amorphous In-Zn oxide (In:Zn = 1:2), O atom (bonded to 2 In and 2 Zn; 2.53 Å from the defect) at an O vacancy (charge +2; the missing O was bonded to 1 In and 3 Zn; nearest metals Zn at 1.8 Å, In at 2.5 Å, Zn at 2.5 Å, Zn at 2.6 Å and In at 3.3 Å) by HSE06 on r2SCAN geometries (remark: such values missed their lab check; a learned potential made the glass; includes a lasting rearrangement of the glass) → nuclear quadrupole coupling constant C_Q of ¹⁷O 3.64 MHz
monoclinic gallium sesquioxide, zinc on the gallium site adjacent to iron on the gallium site, charge +1, spin 3/2, on the Ga site with 4 O at a mean 1.84 Å and the Ga site with 6 O at a mean 2.00 Å, about C1 symmetry, nucleus: Fe with 6 O at 1.72 to 2.00 Å, part of the defect and with the most spin by PBEsol on HSE06 geometries (remark: the ground state is unsure) → atomic spin population (Voronoi partitioning) 2.141 electrons
Cl at the asymmetric 82° grain boundary (-1 3 -2)/(-1 0 1) in C54 TiSi2, lowest arrangement found, 4.97 solute atoms per nm², with a the shortest axis and c the longest by PBEsol (remark: not checked against measurements; the solute changed the boundary's structure; counted from an added atom in the bulk, though it's lower there on a host's site; a lower structure may exist) → segregation energy from an interstitial site in bulk TiSi2 (negative if bound) (mean per solute atom) -3.48 eV
AlN(10-10) surface with each top-layer Al capped by one NH2 and each top-layer N by one H, band of the Al-N stretch of NH2 bonded to Al (one mode per cell) at the reacting site after the step N-H* + Hf(NEtMe)4 → N-Hf(NEtMe)3* + HNEtMe, cell area 0.9 nm² by PBEsol (remark: not checked against measurements; the product may have lower forms) → I_IR per cell (E ⊥ surface) 10 km/mol
HfO2/SiO2 on Si0.5Ge0.5(001) strained to Si, Si dangling bond (backed by one Ge, one O and one Si) with added F (charge 0; 0.2 Å into the Si0.5Ge0.5 from the Si0.5Ge0.5/SiO2 interface at the channel's upper face; nearest its centre are F at 0.8 Å, Si at 0.8 Å and O at 2.1 Å) in a stack by PBEsol on HSE06 geometries (remark: atoms' shifts narrowly missed their lab check; one small model of the interface; the alloy is an ordered stand-in) → initial-state O 1s binding energy shift due to the defect, for a single atom 3.8 Å from the defect centre -0.06 eV, initial-state O 1s binding energy shift due to the defect, for a single atom 3.9 Å from the defect centre -0.05 eV, initial-state Si 2p binding energy shift due to the defect, for a single atom 4.0 Å from the defect centre -0.03 eV, initial-state Si 2p binding energy shift due to the defect, for a single atom 4.3 Å from the defect centre 0.02 eV, initial-state Ge 2p binding energy shift due to the defect, for a single atom 4.3 Å from the defect centre 0.02 eV, initial-state Si 2p binding energy shift due to the defect, for a single atom 4.4 Å from the defect centre -0.03 eV
the reaction CO2* → CO* + O* on Si-terminated Mo3Si(110) precovered with 3.0 CO per nm², 1.35 nm² cell by harmonic transition-state theory on r2SCAN+rVV10//rev-vdW-DF2 (remark: the same calculation in rev-vdW-DF2 missed its lab check on clean surfaces' barriers; any barrier to entering the layer is left out) → log10 of the reactive sticking coefficient at 300 °C, neglecting site blocking by the layer -2.2
Al3Sc in Pm-3m, Bi on Sc's site by r²SCAN (remark: not checked against measurements) → solution energy of Bi relative to bulk Bi and bulk Sc 5.09 eV
monoclinic ZrO2(-111), hydroxylated with 2.3 nm⁻² terminal OH, 2.3 nm⁻² bridging OH and 2.3 nm⁻² H2O, reaction O-H* + Sn(NMe2)4 → O-Sn(NMe2)3* + HNMe2 (first ligand exchange), 1.33 nm² surface cell by r2SCAN+rVV10 → Bader charge of reacting H (TS) 0.57 e, Bader charge of reacting Sn (TS) 2.24 e, Bader charge of reacting N (TS) -1.18 e
As vacancy with added N near the Al2O3/Ga-terminated GaAs(001) interface, 1.7 Å into GaAs from interface 1 (cation-terminated top (001) face of GaAs, in contact with Al2O3) by HSE06 (remark: one site in one model; the defect moves or rebonds away from this site; includes a wider rearrangement of the stack; a lower state of another sort isn't counted; not checked against measurements) → passivation reaction energy relative to N2 molecules, with the Fermi level at GaAs midgap (negative if exothermic) -0.65 eV, passivation energy E_pass (NH3 in, 3/2 H2 out, negative = exothermic) at midgap Fermi level of GaAs 0.46 eV
bare TiN(100), band of the C-H stretch of CH3 bonded to Si (2 modes per cell) at the reacting site after the step SiMe3Cl → SiMe3* + Cl*, 1.2 nm² cell by r2SCAN+rVV10 (remark: not checked against measurements; the product may have lower forms) → I_IR per cell (E ⊥ surface) 5.7 km/mol
Ir(111) covered by a quarter monolayer of fcc-hollow O in a (2×2) structure, band of the C-C stretch of CH bonded to two C and Ru (the lower in wavenumber of 2 such; one mode per cell) at the reacting site after the step RuCp2 → Ru(C5H5)* + C5H5*, cell area 1.0 nm² by rev-vdW-DF2 (remark: such values missed their lab check in r2SCAN+rVV10; the product may have lower forms) → wave number (harmonic) 1102 cm-1
bare β-Si3N4(0001), Si atom (bonded to H and 3 Cl, and to N of the surface) of intact adsorbed SiHCl3, coverage 0.67 per nm² by PBEsol ΔSCF on r2SCAN+rVV10 geometries (remark: its lab check passed, but had no case like this; the surface is metastable, as it has a lower form; at best metastable, as a reacted form is lower; less sure, as electrons probably drifted into a level that the hole pulls down) → E_B(Si 2p3/2) (adsorbate-free surface E_vac = 0, calibrated to one experimental line) 109.15 eV, ΔBE(Si 2p3/2) vs. the substrate peak 2.42 eV
amorphous oxide of Ga and Zn in the atomic ratio 2:1, 12 O atoms (those within 4 Å of the defect) at an O vacancy (charge +2; the missing O was bonded to 2 Ga and 1 Zn; nearest metals Zn at 1.8 Å, Ga at 2.1 Å, Ga at 2.6 Å, Zn at 3.0 Å and Ga at 3.3 Å) by r²SCAN (remark: not checked against measurements; a learned potential made the glass; without the cell's charged background, about 0.2 eV higher per unit of positive charge) → average O 1s XPS binding-energy shift (initial-state approximation, referenced to the same atoms without the defect) 0.19 eV
pristine Rh(111), band of the in-plane vibration of H bonded to three Rh (the lower in wavenumber of 2 such; one mode per cell) at the reacting site before the step F* + H* → HF (earlier: HF dissociates at a bond to H), cell area 1.0 nm² by r2SCAN+rVV10 (remark: such values missed their lab check in r2SCAN+rVV10) → wave number (harmonic) 745 cm-1, harmonic frequency ω of the deuterated analog (D for H) 527 cm-1
a 2-atom In cluster on monolayer 1T-HfS2, lowest form found, unreacted with the surface by PBEsol (remark: the same calculation in r2SCAN+rVV10 missed its lab check) → E_b = [n E_adatom/slab − E_cluster/slab − (n − 1) E_slab]/n -0.09 eV, adatom detachment energy (one atom, final state an isolated adatom) -0.18 eV, E_b/n relative to isolated gas-phase atoms (positive = bound) 2.42 eV
interstitial hydrogen close to the interface of a-SiO2 on 1L MoS2, 0.4 Å inside 1L MoS2 from interface #2, 1 O neighbours at charge +1, 1 S neighbours at charge -1 by TASK (remark: one site in one model; includes a wider rearrangement of the stack; the same calculation in HSE06 missed its lab check) → Hubbard U of the defect level, U_eff, with q = 0 as the middle charge state 0.05 eV
amorphous oxide of In and Ga in the atomic ratio 2:1, In atom (bonded to 5 O; 2.99 Å from the defect) at interstitial H (charge +1; as a hydroxyl; nearest metals Ga at 2.4 Å, Ga at 2.4 Å, Ga at 2.4 Å, In at 2.8 Å and In at 2.9 Å) by LAK on r2SCAN geometries (remark: such values missed their lab check, which had only other elements; a learned potential made the glass) → ¹¹⁵In nuclear quadrupole coupling constant (C_Q) 324 MHz
amorphous multicomponent oxide with In, Ga and Zn cations in a mole ratio of 1:2:1, In atom (bonded to 6 O; 2.78 Å from the defect) at interstitial H (charge -1; as H on metal; nearest metals Ga at 1.6 Å, Zn at 2.1 Å, In at 2.8 Å, Zn at 3.0 Å and Zn at 3.2 Å) by HSE06 on r2SCAN geometries (remark: such values missed their lab check, which had only other elements; a learned potential made the glass; usually not the lowest form at this charge; the sign means little, as η is near 1) → ¹¹⁵In nuclear quadrupole coupling constant (C_Q) -110 MHz
low quartz (silicon(IV) oxide), interstitial sodium atom adjacent to zirconium on the silicon site, charge 0, spin 1/2, about C1 symmetry, nucleus: Zr with 4 O at 1.97 to 2.06 Å, part of the defect and with the most spin by HSE06 (remark: hardly checked against measurements for such a metal; this charge is never the stable one; much of the isotropic part may be the PAW potential's error; the isotropic part is numerically unsure by about 3 MHz; the orbital term is left out, and may be large; the isotropic part lacks core polarization) → isotropic hyperfine parameter a for zirconium-91 -170 MHz
GeS2 glass, reaction Ge-S + NH3 → Ge-NH2 + H-S of one molecule with one Ge-S bond, one bond selected for low E_product, r = 2.42 Å, θ(Ge–S–Ge) = 89°, nearest neighbors of attacked Ge: 2 S, of leaving S: 2 Ge by PBE0-D3(BJ) on r2SCAN+rVV10 geometries (remark: a learned potential made the glass; the search may have missed a lower form) → computed HOMO–LUMO gap of the product cell at Γ 3.11 eV
HfZrO4 in Pc, F on O's site next to Sr on Hf's site, polar orthorhombic phase, Hf and Zr in alternate (001) planes, charge -1, on the O site with 2 Hf at 2.04 to 2.13 Å and 1 Zr at 2.17 Å, atom: Zr with 6 O at 2.03 to 2.32 Å and 1 F at 2.15 Å, 2.1 Å from the defect by r2SCAN ΔSCF (remark: such values missed their lab check, which had only other elements) → Zr 3d core-level shift (CLS) referenced to the ideal bulk crystal 0.00 eV, Zr 3d BE shift due to initial-state effects, relative to the perfect lattice -0.03 eV, final-state contribution to the Zr 3d core-level shift relative to the perfect crystal 0.03 eV
cristobalite-like germanium(IV) selenide in I-42d, bismuth on the selenium site, growth conditions chosen to minimise the dopant's formation energy, chemical potentials of -0.46 eV (Bi) and -0.42 eV (Se) referenced to the elements by r2SCAN+rVV10 with HSE06 band edges (remark: not converged with the cell's size; not checked against measurements) → formation energy in the +2 charge state with the Fermi level at the valence band maximum 0.79 eV, formation energy in the +1 charge state with the Fermi level at the valence band maximum 0.25 eV, formation energy in the 0 charge state with the Fermi level at the valence band maximum 1.29 eV, formation energy in the -1 charge state with the Fermi level at the valence band maximum 2.94 eV, E_form (E_F at midgap) 1.29 eV
hydroxylated monoclinic HfO2(001), with 7.6 bridging OH per nm², N atom (bonded to N) of intact adsorbed N2O, coverage 0.95 per nm² by r2SCAN on r2SCAN+rVV10 geometries (remark: less sure, as electrons probably drifted into a level that the hole pulls down) → QTAIM charge of N in the presence of the core hole, including the hole's charge -0.20 e, Bader electrons gained by the adsorbate upon core-hole creation (overestimates the charge transfer) 0.31
GaAs:Sn (F-43m, N_Sn = 3.4×10²⁰ cm⁻³, 1.56% of As sites), neutral dopants on a regular lattice, r2SCAN cell of the dopant-free crystal, SOC off by r²SCAN (remark: not checked against measurements; its carriers are neither clearly free nor bound; the valence band edge is ill-defined) → doping-induced shift of the lowest VBM-derived level -0.284 eV, spectral weight of the lowest sublevel of the split valence band edge 26 %, shift of the second-lowest VBM sublevel (doped − undoped) 0.166 eV, spectral weight of the second-lowest sublevel of the split valence band edge 73 %